First-principles data

Formula & Symmetry & System & Functional & Remark & Result \\
\hline
Hg2ClI & I4mm & - & GLLB-SC & - & computed band gap 2.66 eV \\
Y$_{2}$Sc$_{4}$InN$_{7}$ & Cm & uniaxially strained by -0.75% along [100] & LDA & - & hole effective mass m$_{h}$* harmonically averaged over directions 0.505 mₑ; E$_{strain}$ 0.706 meV atom⁻¹; stress along the uniaxial loading direction (positive for tension) -2.394 GPa \\
Hg-1223 (HgBa$_{2}$Ca$_{2}$Cu$_{3}$O$_{8}$) & - & (001) plane strained biaxially by +1% & PBE & - & E$_{strain}$ 2.213 meV atom⁻¹; mean in-plane stress (negative in compression) 2.483 GPa \\
zirconium(IV) iodide (ZrI$_{4}$) & P2/c & - & HSE06@PBE & - & computed direct band gap 2.826 eV \\
GaAlAs$_{2}$ & Cm & - & PET-MAD-S 1.6 (machine-learned potential) & - & average volume per atom 22.9 Å^3/atom \\
La2GaAlO6 & P4/mmm & at 7.5 GPa & PBEsol & doubtful: the k-points may have missed a band edge, or a crossing of bands & hole effective mass m$_{h}$* harmonically averaged over directions 1.110 mₑ \\
Cd$_{4}$P$_{2}$Se & P$\bar{6}$m2 & - & PBEsol & - & E$_{f}$ -0.08 eV/atom \\
Cu$_{2}$Al$_{2}$S$_{3}$Se & C2 & - & vdW-DF-C09 & - & average volume per atom 19.2 Å^3/atom \\
Ga$_{2}$NP & R3m & - & PBEsol & - & volumetric mass density 4.926 g/cm3; average nearest-neighbor distance 2.064 Å; a-axis lattice constant 3.510 Å; c 17.48 Å \\
Ga$_{5}$AlAs$_{6}$ & Cm & (001) plane strained biaxially by +1% & GFN1-xTB (tight binding) & - & average volume per atom 23.9 Å^3/atom \\
PtCoOSe & R3m & +1.6% biaxial strain in the (0001) plane, other dimensions held & PBEsol & - & average Fermi velocity 3.241 10⁵ m/s; E$_{strain}$ 5.266 meV atom⁻¹; mean in-plane stress (negative in compression) 4.420 GPa \\
MgCdZnO$_{3}$ & P3m1 & uniaxially strained by +3% along [0001] & PBE+D3 & - & computed direct band gap 0.488 eV \\
rhombohedral GeSe & R3m & - & PW91 & - & softest optical mode frequency at q = 0 (negative if unstable) 96.20 cm^-1 \\
PtCuAl & Imma & - & PET-OMat-S (machine-learned potential) & - & average volume per atom 14.9 Å^3/atom \\
Si$_{2}$CO$_{2}$ & I$\bar{4}$m2 & - & r2SCAN+rVV10 & - & computed direct band gap 3.278 eV \\
HfNbTi2O8 & Pmmm & at 16 GPa & r2SCAN & - & a-axis lattice constant 3.005 Å; b 6.505 Å; c 6.533 Å; volumetric mass density 6.438 g/cm3; average nearest-neighbor distance 1.948 Å; shortest Hf–X distance (X in the first shell) 2.022 Å \\